DFT results

Within optB88-vdW, IrPt2Al4 (C2/m) is found to have a D(E) averaged from about 0.2 eV below to about 0.2 eV above EF of 0.338 states/eV per atom.
TaMn2Ga (P4/mmm) ((001) in-plane biaxial strain of +3.6%, no out-of-plane cell relaxation) was studied in DFT (LDA), where its D(E) averaged from about 0.2 eV below to about 0.2 eV above EF equals 0.770 states/eV per atom, its avg. Fermi velocity vF equals 2.170 10⁵ m/s, its spin polarisation in the vicinity of the Fermi level equals -74.74 %, its largest single-site spin moment (m_max) equals 1.083 Bohr magnetons, its magnetocrystalline anisotropy energy (positive for an easy axis) equals 0.257 meV/atom and its MAE per unit volume (positive for easy-axis anisotropy) equals 3.024 MJ/m³.
Rh3AgCu2Al2 (Pmmm) (uniaxially strained by +0.8% along [010]) was studied in DFT-HSE06, where its D(E) averaged from about 0.2 eV below to about 0.2 eV above EF equals 0.210 states/eV per atom, its strain energy per atom equals 0.653 meV/atom and its uniaxial stress (+ tensile, − compressive) equals 1.795 GPa.
Within BLYP, LaRu2Si (Cmcm) is found to have a D(E) averaged from about 0.2 eV below to about 0.2 eV above EF of 0.631 states/eV per atom.
IrGe (Pnma) (at 12 GPa) was studied in WC, where its D(E) averaged from about 0.2 eV below to about 0.2 eV above EF equals 0.509 states/eV per atom.
Within DFT-PBEsol, Ti2PSb (P63/mmc) (-2% uniaxial strain along [11-20]) is found to have a D(E) averaged from about 0.2 eV below to about 0.2 eV above EF of 0.350 states/eV per atom, a strain energy per atom of 3.847 meV/atom and a uniaxial stress (+ tensile, − compressive) of -3.026 GPa.
Within DFT-HSE06, MgHf5 (P-62m) (cell parameters taken from MgAg5) is found to have a D(E) averaged from about 0.2 eV below to about 0.2 eV above EF of 0.470 states/eV per atom.
Within DFT-PBEsol, HfZrAg (P4/nmm) is found to have a D(E) averaged from about 0.2 eV below to about 0.2 eV above EF of 0.612 states/eV per atom, a modulus of rigidity (Hill average) of 45.36 GPa, a VRH Young's modulus of 120.7 GPa, an elastic tensor component C11 of 178.0 GPa, an elastic tensor component C12 of 63.57 GPa and an elastic tensor component C13 of 108.7 GPa.
Sc5Pt4Mg (P4/mmm) was studied in DFT-PBEsol, where its D(E) averaged from about 0.2 eV below to about 0.2 eV above EF equals 0.664 states/eV per atom.
Within HSE06+D3(BJ), ZrTaSnS6 (Cm) ((001) in-plane biaxial strain of +1%, no out-of-plane cell relaxation) is found to have a D(E) averaged from about 0.2 eV below to about 0.2 eV above EF of 0.171 states/eV per atom.
NiPd4In (Cmmm) was studied in DFT-PBEsol, where its D(E) averaged from about 0.2 eV below to about 0.2 eV above EF equals 0.942 states/eV per atom, its spin polarisation in the vicinity of the Fermi level equals -37.98 % and its largest single-site spin moment (m_max) equals 0.437 Bohr magnetons.
Within DFT-HSE06, SrMg2Hg2 (I4/mmm) (biaxial ε∥ = +2.4%, (100) plane) (remark: doubtful: the k-mesh, or the interpolation on it, may be too coarse) is found to have a D(E) averaged from about 0.2 eV below to about 0.2 eV above EF of 0.513 states/eV per atom, a strain energy per atom of 6.969 meV/atom and a half-trace of the in-plane stress tensor (compression negative) of 0.319 GPa.
MAX-phase Ti2AlN (biaxial ε∥ = -0.75%, (11-20) plane) was studied in DFT-r2SCAN, where its D(E) averaged from about 0.2 eV below to about 0.2 eV above EF equals 0.445 states/eV per atom, its strain energy per atom equals 1.807 meV/atom and its half-trace of the in-plane stress tensor (compression negative) equals -2.877 GPa.
Within DFT-r2SCAN, TaNbW4 (C2/m) is found to have a D(E) averaged from about 0.2 eV below to about 0.2 eV above EF of 0.377 states/eV per atom.
ZrTa4Mo (Amm2) ((010) in-plane biaxial strain of +3%, no out-of-plane cell relaxation) was studied in DFT-PBEsol, where its D(E) averaged from about 0.2 eV below to about 0.2 eV above EF equals 1.356 states/eV per atom, its strain energy per atom equals 37.33 meV/atom and its half-trace of the in-plane stress tensor (compression negative) equals 10.54 GPa.
Within DFT-r2SCAN, RuNi4Al5 (P4/mmm) (uniaxial [001] strain of +1.5%, laterally clamped) is found to have a D(E) averaged from about 0.2 eV below to about 0.2 eV above EF of 0.436 states/eV per atom, a strain energy per atom of 1.963 meV/atom and a uniaxial stress (+ tensile, − compressive) of 3.698 GPa.
Within DFT (LDA), Y3AsS (P21/m) is found to have a D(E) averaged from about 0.2 eV below to about 0.2 eV above EF of 0.712 states/eV per atom.
Within PBEsol+SOC, PoSe3 (Im-3m) (biaxial ε∥ = +0.75%, (001) plane) is found to have a D(E) averaged from about 0.2 eV below to about 0.2 eV above EF of 0.545 states/eV per atom and an avg. Fermi velocity vF of 10.86 10⁵ m/s.
Within DFT (LDA), PdAuGa2 (P4/mmm) is found to have a D(E) averaged from about 0.2 eV below to about 0.2 eV above EF of 0.282 states/eV per atom.
Co3Pd (P-6m2) (without spin polarization) was studied in MS0, where its D(E) averaged from about 0.2 eV below to about 0.2 eV above EF equals 2.424 states/eV per atom, its avg. Fermi velocity vF equals 1.961 10⁵ m/s and its ΔE vs. the FM-initialized calculation equals 706.2 meV per Co atom.
Within LAK, NiSi (Pmmn) (under +2.4% shear between [100] and [001]) is found to have a D(E) averaged from about 0.2 eV below to about 0.2 eV above EF of 0.255 states/eV per atom and an avg. Fermi velocity vF of 6.099 10⁵ m/s.
Ca6AlSnO2 (Fm-3m) was studied in DFT-r2SCAN (remark: doubtful), where its D(E) averaged from about 0.2 eV below to about 0.2 eV above EF equals 0.566 states/eV per atom.
LaCo (P63/mmc) (biaxial ε∥ = -1%, (0001) plane) was studied in PBEsol+SOC, where its D(E) averaged from about 0.2 eV below to about 0.2 eV above EF equals 0.736 states/eV per atom, its largest single-site spin moment (m_max) equals 0.658 Bohr magnetons and its maximum absolute site-resolved orbital moment m_orb equals 0.026 Bohr magnetons.
Ti2Cu3 (I4/mmm) (biaxial ε∥ = +1%, (001) plane) was studied in DFT-r2SCAN, where its D(E) averaged from about 0.2 eV below to about 0.2 eV above EF equals 0.549 states/eV per atom, its spin polarisation in the vicinity of the Fermi level equals -15.76 % and its largest single-site spin moment (m_max) equals 0.505 Bohr magnetons.